DFT results

* orthorhombic CoNbO4 (Cmmm, No. 65), at a pressure of 15 GPa: DFT (PBEsol) lattice constant a 6.209 Å, lattice constant b 6.272 Å, lattice constant c 2.934 Å, density 6.275 g/cm³, mean distance to the nearest neighbour 1.865 Å
* tetragonal AgCuSn (I4/mmm, No. 139): PBEsol+D3(BJ) energy of formation 0.00 eV/atom
* orthorhombic zinc germanium dinitride (Pna2_1, No. 33), lattice parameters set to ZnSiN2 values: revPBE+D3(BJ) mean electron mass 0.24 m_e
* trigonal ordered VS1.5Se0.5 (P3m1, No. 156): PBE+D3(BJ) net moment 0.26 μB/atom